Simulation summary

4H-silicon carbide, rhodium-on-silicon substitution (Rh_Si), 4H polytype, charge 0, spin 1/2, on the hexagonal site of Si, about Cs symmetry, nucleus: Rh with 4 C at 1.98 to 2.06 Å, part of the defect and with the most spin by PBEsol on HSE06 geometries (remark: transition-metal guests' couplings missed their lab check; the orbital term is left out, and may be large) -> ¹⁰³Rh isotropic hyperfine coupling constant A_iso 8.51 MHz, anisotropic ¹⁰³Rh hyperfine constant b (A∥ = a + 2b) -20.2 MHz